Calculated properties

Q: What does DFT (r2SCAN) give for a zinc substitutional on indium in rhombohedral ScInS<sub>2</sub> [R-3m] (1-in-7 replacement) (remark: doubtful: a missing or small moment may come from starting with too little spin, or none)?
A: The computed widest gap in the density of states around E<sub>F</sub> is 0.554 eV and the computed E<sub>LUMO</sub> − E<sub>HOMO</sub> is 0.000 eV.

Task: estimate the HSE06+D3(BJ) result for a sheet of HfTaTi2Se8 [C2/m] (1 layer) (remark: doubtful).
Answer: work function φ 5.07 eV

Task: estimate the DFT (PBEsol) result for tetragonal MnCoNi<sub>2</sub> [P4/mmm].
Answer: single-crystal elastic constant C33 342.0 GPa, single-crystal elastic constant C44 157.8 GPa, largest local magnetic moment (spin contribution) 2.593 μB and VRH Poisson's ratio 0.260

Task: estimate the r2SCAN+SOC result for a gallium substitutional on niobium in hexagonal NbAu<sub>2</sub> [P6/mmm] (1-in-9 replacement) (remark: doubtful).
Answer: substitution energy 1.24 eV

Task: estimate the GFN1-xTB (tight binding) result for a silver substitutional on titanium in hexagonal Ti<sub>3</sub>Se<sub>4</sub> [P6<sub>3</sub>/m] (1-in-12 replacement).
Answer: N(E) within ~0.4 eV of E<sub>F</sub> 2.647 states/eV per atom

Q: What does MACE-MPA-0 (machine-learned potential) give for CdSnPAs [I212121]?
A: The B<sub>0</sub> is 55 GPa.

Q: What does HISS give for a monoclinic In<sub>2</sub>MnZr<sub>2</sub>S<sub>6</sub>(010) slab [C2/m] (10.9 Å thick) (remark: not the ground state; doubtful: it includes the strain energy of another functional's geometry)?
A: The E<sub>surf</sub> is 0.78 J m⁻².

Task: estimate the SevenNet-l3i5 (machine-learned potential) result for an orthorhombic TiCo(010) slab [Pnma] (12.2 Å thick).
Answer: E<sub>surf</sub> 1.67 J m⁻²

Q: What does DFT (r2SCAN) give for monoclinic Ag<sub>4</sub>ZnIn<sub>2</sub> [C2/m]?
A: The E<sub>form</sub> is 0.01 eV/atom.

Q: What does hybrid DFT (HSE06) give for tetragonal WPd<sub>2</sub>Ag [P4/mmm]?
A: The single-crystal elastic constant C33 is 220.2 GPa, the single-crystal elastic constant C44 is 81.64 GPa and the VRH Poisson's ratio is 0.320.

Task: estimate the rVV10 result for a sheet of Hf2VS3Se3 [Cm] (2 layers).
Answer: mean distance to the closest neighbouring atom 2.528 Å, vertical height h between the lowest and highest atoms 9.262 Å and average interlayer spacing 5.992 Å

Q: What does hybrid DFT (HSE06) give for a rhombohedral Cs<sub>2</sub>Rb<sub>2</sub>HgBi<sub>2</sub>(11-20) slab [R-3m] (9.5 Å thick)?
A: The E<sub>surf</sub> is 0.20 J m⁻².